Computed values

| crystal | case | functional | remark | result |
|---|---|---|---|---|
| a-In–Ga–Zn–O with cation ratio In:Ga:Zn = 1:3:6 | Zn atom (neighbours O at 1.94, 2.00 and 2.03 Å; nearest metal Zn at 2.84 Å; 1.81 Å from the defect) with the most spin in its sphere at an O vacancy (charge +1; the missing O was bonded to 4 Zn; nearest metals Zn at 1.8 Å, Zn at 2.1 Å, Zn at 2.7 Å, Zn at 2.8 Å and Ga at 3.5 Å) | LAK on r2SCAN geometries | not checked against measurements; a learned potential made the glass; the isotropic part lacks core polarization; this form is never the stable one in HSE06 | contact hyperfine coupling to the Zn-67 nucleus 359 MHz; ⁶⁷Zn hyperfine principal value (smallest in magnitude) 348 MHz; ⁶⁷Zn HFC tensor principal value of intermediate magnitude 349 MHz; principal ⁶⁷Zn HFCC (largest in magnitude) 380 MHz |
| low-density amorphous structure of InGaZnO4 at 5.24 grams per cubic centimetre | Ga atom (bonded to 5 O; 3.06 Å from the defect) at interstitial H (charge +1; as a hydroxyl; nearest metals In at 2.6 Å, In at 2.6 Å, In at 2.9 Å, Ga at 3.1 Å and In at 3.1 Å) | r2SCAN meta-GGA | such values missed their lab check; a learned potential made the glass | NQCC C_Q for Ga-71 -9.9 MHz; electric field gradient asymmetry parameter 0.35 |
| bare W(110) | reaction BuSH → C4H9* + S* + H* (in which further bonds part too; BuSH = butanethiol), 1.13 nm² cell | r2SCAN+rVV10 | not checked against measurements; other bonds change too | ΔEr for forming the adsorbed products from the non-interacting reactants, with the surface annealed -5.55 eV |
| amorphous In-Zn mixed oxide with a molar In-to-Zn ratio of 1:1 | In atom (neighbours O at 2.03, 2.11, 2.15, 2.27, 2.44 and 2.52 Å; nearest metal Zn at 3.27 Å; 2.04 Å from the defect) at an O vacancy (charge +2; the missing O was bonded to 3 In and 2 Zn; nearest metals In at 2.0 Å, In at 2.4 Å, Zn at 2.5 Å, Zn at 2.7 Å and In at 2.7 Å) | HSE06 ΔSCF on r2SCAN geometries | not checked against measurements; a learned potential made the glass; without the cell's charged background, about 0.2 eV higher per unit of positive charge | XPS chemical shift ΔEb of the In 3d level relative to its mean in the defect-free film 0.29 eV |
| polar dissociation of an isolated VOF molecule to VO⁺ and F⁻ by electron impact | - | CCSD(T)//ωB97X-D3(BJ) | not checked against measurements; some of this molecule's thresholds have a large triples correction | reaction threshold energy from thermochemistry at 0 K 9.68 eV |
| bare (001)-oriented monoclinic WO3 surface | ordered monolayer of the alcohol C4H10O (R-OH → RO* + H*, R = butyl, H* on a surface anion), packing density 1.84 molecules/nm², 1 per supercell | BEEF-vdW on rev-vdW-DF2 geometries | this kind of calculation missed its lab check; such changes were mostly too negative; protons moved, so the layer isn't quite the equation's product | work function shift relative to the uncoated surface, from the vacuum potential step in the absence of band bending -1.26 eV |
| thiophene adsorbed on β-Si3N4(0001) with 6.0 F and 6.0 NH per nm² | 0.67 intact molecules per nm² | r2SCAN+rVV10 | - | q_ads (Bader, net) 0.05 e; vacuum-level change caused by the adsorbate -0.17 eV |
| C2H2* dissociation to CHC* and H* on the Ni/Si-terminated NiSi(111) surface with 13.0 preadsorbed Si atoms per nm² | surface cell area 1.16 nm² | harmonic transition-state theory on optB88-vdW//rev-vdW-DF2 | the same calculation in rev-vdW-DF2 missed its lab check on clean surfaces' barriers | log10(k1/s⁻¹), forward step, T = 200 °C -2.9; log10(k1/s⁻¹), forward step, T = 300 °C 0.0; log10(k1/s⁻¹), forward step, T = 400 °C 2.0; log10 of the reverse rate constant in s⁻¹ at 300 °C, per site at unit coverages 3.2; log10 of the probability of reaction per surface impingement from the gas at 300 °C 0.0 |